Crystal  Symmetry  Functional  Result
rhombohedral alite (Ca3SiO5)  -  DFT (r2SCAN)  rms displacement of Ca along c at 298 K 0.084 angstrom; √⟨u_⊥c²⟩ of Ca at 298 K 0.079 angstrom; rms displacement of Si along c at 298 K 0.071 angstrom; √⟨u_⊥c²⟩ of Si at 298 K 0.064 angstrom; rms displacement of O along c at 298 K 0.098 angstrom; √⟨u_⊥c²⟩ of O at 298 K 0.091 angstrom
Bi4VTe7  P-3m1  r2SCAN+rVV10  rms displacement of Bi along c at 298 K 0.133 angstrom; √⟨u_⊥c²⟩ of Bi at 298 K 0.113 angstrom; rms displacement of V along c at 298 K 0.113 angstrom; √⟨u_⊥c²⟩ of V at 298 K 0.092 angstrom; rms displacement of Te along c at 298 K 0.116 angstrom; √⟨u_⊥c²⟩ of Te at 298 K 0.103 angstrom
Ba6SrZr(BO3)6  R-3  DFT (r2SCAN)  rms displacement of B along c at 298 K 0.083 angstrom; √⟨u_⊥c²⟩ of B at 298 K 0.087 angstrom; rms displacement of O along c at 298 K 0.098 angstrom; √⟨u_⊥c²⟩ of O at 298 K 0.106 angstrom
LiCu2AsS4  I-42m  DFT (r2SCAN)  rms displacement of S along c at 298 K 0.105 angstrom; √⟨u_⊥c²⟩ of S at 298 K 0.101 angstrom
AgMg2AlTe4  I-42m  r2SCAN+rVV10  rms displacement of Te along c at 298 K 0.129 angstrom; √⟨u_⊥c²⟩ of Te at 298 K 0.126 angstrom
Gd2HfO5  Pnma  DFT (r2SCAN)  root-mean-square displacement of oxygen atoms along a at 298 K 0.083 angstrom; b-axis RMS displacement of O at 298 K 0.078 angstrom; rms displacement of O along c at 298 K 0.085 angstrom
Ba2Gd(BO3)2Cl  P21/m  DFT (r2SCAN)  root-mean-square displacement of chlorine atoms along a at 298 K 0.115 angstrom; b-axis RMS displacement of Cl at 298 K 0.150 angstrom; rms displacement of Cl along c at 298 K 0.171 angstrom
uklonskovite (NaMg(SO4)F·2H2O)  -  DFT (r2SCAN)  root-mean-square displacement of hydrogen atoms along a at 298 K 0.184 angstrom; b-axis RMS displacement of H at 298 K 0.170 angstrom; rms displacement of H along c at 298 K 0.160 angstrom; root-mean-square displacement of sulfur atoms along a at 298 K 0.092 angstrom; b-axis RMS displacement of S at 298 K 0.092 angstrom; rms displacement of S along c at 298 K 0.083 angstrom
Sr2Mn3(HPO4)2(PO4)2  P21/c  r2SCAN+U  root-mean-square displacement of strontium atoms along a at 298 K 0.096 angstrom; b-axis RMS displacement of Sr at 298 K 0.102 angstrom; rms displacement of Sr along c at 298 K 0.099 angstrom; root-mean-square displacement of manganese atoms along a at 298 K 0.098 angstrom; b-axis RMS displacement of Mn at 298 K 0.088 angstrom; rms displacement of Mn along c at 298 K 0.092 angstrom
SrZrSi3O9  P-6c2  DFT (r2SCAN)  rms displacement of O along c at 298 K 0.100 angstrom; √⟨u_⊥c²⟩ of O at 298 K 0.088 angstrom
TaW3  Immm  DFT (r2SCAN)  root-mean-square displacement of tantalum atoms along a at 298 K 0.047 angstrom; b-axis RMS displacement of Ta at 298 K 0.047 angstrom; rms displacement of Ta along c at 298 K 0.048 angstrom; root-mean-square displacement of tungsten atoms along a at 298 K 0.047 angstrom; b-axis RMS displacement of W at 298 K 0.047 angstrom; rms displacement of W along c at 298 K 0.047 angstrom
YTiO3  Cc  r2SCAN+U  root-mean-square displacement of yttrium atoms along a at 298 K 0.060 angstrom; b-axis RMS displacement of Y at 298 K 0.061 angstrom; rms displacement of Y along c at 298 K 0.072 angstrom; root-mean-square displacement of titanium atoms along a at 298 K 0.072 angstrom; b-axis RMS displacement of Ti at 298 K 0.076 angstrom; rms displacement of Ti along c at 298 K 0.056 angstrom
CrFeP  Pnma  DFT (r2SCAN)  root-mean-square displacement of phosphorus atoms along a at 298 K 0.055 angstrom; b-axis RMS displacement of P at 298 K 0.054 angstrom; rms displacement of P along c at 298 K 0.056 angstrom
La2B8O15  P2/c  DFT (r2SCAN)  root-mean-square displacement of oxygen atoms along a at 298 K 0.065 angstrom; b-axis RMS displacement of O at 298 K 0.065 angstrom; rms displacement of O along c at 298 K 0.071 angstrom
Rh2Al9  P21/c  DFT (r2SCAN)  root-mean-square displacement of rhodium atoms along a at 298 K 0.060 angstrom; b-axis RMS displacement of Rh at 298 K 0.059 angstrom; rms displacement of Rh along c at 298 K 0.061 angstrom; root-mean-square displacement of aluminum atoms along a at 298 K 0.095 angstrom; b-axis RMS displacement of Al at 298 K 0.090 angstrom; rms displacement of Al along c at 298 K 0.096 angstrom
OsSbS  P21/c  DFT (r2SCAN)  root-mean-square displacement of osmium atoms along a at 298 K 0.049 angstrom; b-axis RMS displacement of Os at 298 K 0.049 angstrom; rms displacement of Os along c at 298 K 0.049 angstrom; root-mean-square displacement of antimony atoms along a at 298 K 0.057 angstrom; b-axis RMS displacement of Sb at 298 K 0.056 angstrom; rms displacement of Sb along c at 298 K 0.058 angstrom
Sr2HoNbO6  P21/c  DFT (r2SCAN)  root-mean-square displacement of niobium atoms along a at 298 K 0.058 angstrom; b-axis RMS displacement of Nb at 298 K 0.058 angstrom; rms displacement of Nb along c at 298 K 0.058 angstrom; root-mean-square displacement of oxygen atoms along a at 298 K 0.089 angstrom; b-axis RMS displacement of O at 298 K 0.093 angstrom; rms displacement of O along c at 298 K 0.091 angstrom
Ba4TeS3  Cmmm  r2SCAN+rVV10  root-mean-square displacement of sulfur atoms along a at 298 K 0.110 angstrom; b-axis RMS displacement of S at 298 K 0.112 angstrom; rms displacement of S along c at 298 K 0.108 angstrom
Ca2MnAs2  Ibam  DFT (r2SCAN)  root-mean-square displacement of arsenic atoms along a at 298 K 0.111 angstrom; b-axis RMS displacement of As at 298 K 0.097 angstrom; rms displacement of As along c at 298 K 0.088 angstrom
CaCo2F6  P-31m  r2SCAN+U  rms displacement of Ca along c at 298 K 0.084 angstrom; √⟨u_⊥c²⟩ of Ca at 298 K 0.092 angstrom; rms displacement of Co along c at 298 K 0.105 angstrom; √⟨u_⊥c²⟩ of Co at 298 K 0.082 angstrom; rms displacement of F along c at 298 K 0.123 angstrom; √⟨u_⊥c²⟩ of F at 298 K 0.110 angstrom
Sr2Ca3Sb4  P21/c  r2SCAN+rVV10  root-mean-square displacement of strontium atoms along a at 298 K 0.128 angstrom; b-axis RMS displacement of Sr at 298 K 0.120 angstrom; rms displacement of Sr along c at 298 K 0.113 angstrom; root-mean-square displacement of calcium atoms along a at 298 K 0.112 angstrom; b-axis RMS displacement of Ca at 298 K 0.107 angstrom; rms displacement of Ca along c at 298 K 0.115 angstrom
ZnMoO4  P-1  DFT (r2SCAN)  root-mean-square displacement of oxygen atoms along a at 298 K 0.119 angstrom; b-axis RMS displacement of O at 298 K 0.125 angstrom; rms displacement of O along c at 298 K 0.122 angstrom
BaVO2(PO4)  P21/c  DFT (r2SCAN)  root-mean-square displacement of phosphorus atoms along a at 298 K 0.097 angstrom; b-axis RMS displacement of P at 298 K 0.075 angstrom; rms displacement of P along c at 298 K 0.076 angstrom; root-mean-square displacement of oxygen atoms along a at 298 K 0.116 angstrom; b-axis RMS displacement of O at 298 K 0.098 angstrom; rms displacement of O along c at 298 K 0.105 angstrom
LiGeTaO5  P21/c  DFT (r2SCAN)  root-mean-square displacement of lithium atoms along a at 298 K 0.144 angstrom; b-axis RMS displacement of Li at 298 K 0.093 angstrom; rms displacement of Li along c at 298 K 0.145 angstrom; root-mean-square displacement of germanium atoms along a at 298 K 0.070 angstrom; b-axis RMS displacement of Ge at 298 K 0.061 angstrom; rms displacement of Ge along c at 298 K 0.077 angstrom
FeV2Se4  Cm  DFT (r2SCAN)  root-mean-square displacement of iron atoms along a at 298 K 0.101 angstrom; b-axis RMS displacement of Fe at 298 K 0.107 angstrom; rms displacement of Fe along c at 298 K 0.106 angstrom; root-mean-square displacement of vanadium atoms along a at 298 K 0.082 angstrom; b-axis RMS displacement of V at 298 K 0.089 angstrom; rms displacement of V along c at 298 K 0.087 angstrom
MnPO3F·2H2O  P-1  r2SCAN+U+rVV10  root-mean-square displacement of manganese atoms along a at 298 K 0.095 angstrom; b-axis RMS displacement of Mn at 298 K 0.100 angstrom; rms displacement of Mn along c at 298 K 0.112 angstrom; root-mean-square displacement of hydrogen atoms along a at 298 K 0.194 angstrom; b-axis RMS displacement of H at 298 K 0.172 angstrom; rms displacement of H along c at 298 K 0.222 angstrom
GaAlTeO6  P42nm  DFT (r2SCAN)  rms displacement of Ga along c at 298 K 0.049 angstrom; √⟨u_⊥c²⟩ of Ga at 298 K 0.060 angstrom; rms displacement of Al along c at 298 K 0.051 angstrom; √⟨u_⊥c²⟩ of Al at 298 K 0.060 angstrom; rms displacement of Te along c at 298 K 0.041 angstrom; √⟨u_⊥c²⟩ of Te at 298 K 0.047 angstrom
CaTi3O7  Pnma  DFT (r2SCAN)  root-mean-square displacement of oxygen atoms along a at 298 K 0.104 angstrom; b-axis RMS displacement of O at 298 K 0.093 angstrom; rms displacement of O along c at 298 K 0.096 angstrom
SrSnGeO5  C2/c  DFT (r2SCAN)  root-mean-square displacement of germanium atoms along a at 298 K 0.064 angstrom; b-axis RMS displacement of Ge at 298 K 0.062 angstrom; rms displacement of Ge along c at 298 K 0.070 angstrom; root-mean-square displacement of oxygen atoms along a at 298 K 0.091 angstrom; b-axis RMS displacement of O at 298 K 0.082 angstrom; rms displacement of O along c at 298 K 0.092 angstrom
SrMg2Pt  Cmcm  DFT (r2SCAN)  root-mean-square displacement of strontium atoms along a at 298 K 0.112 angstrom; b-axis RMS displacement of Sr at 298 K 0.103 angstrom; rms displacement of Sr along c at 298 K 0.119 angstrom; root-mean-square displacement of magnesium atoms along a at 298 K 0.105 angstrom; b-axis RMS displacement of Mg at 298 K 0.123 angstrom; rms displacement of Mg along c at 298 K 0.103 angstrom
GdPt2Si2  P4/nmm  DFT (r2SCAN)  rms displacement of Gd along c at 298 K 0.077 angstrom; √⟨u_⊥c²⟩ of Gd at 298 K 0.075 angstrom; rms displacement of Pt along c at 298 K 0.077 angstrom; √⟨u_⊥c²⟩ of Pt at 298 K 0.083 angstrom; rms displacement of Si along c at 298 K 0.075 angstrom; √⟨u_⊥c²⟩ of Si at 298 K 0.081 angstrom
Ca5As4P4  C2/m  DFT (r2SCAN)  root-mean-square displacement of phosphorus atoms along a at 298 K 0.081 angstrom; b-axis RMS displacement of P at 298 K 0.091 angstrom; rms displacement of P along c at 298 K 0.087 angstrom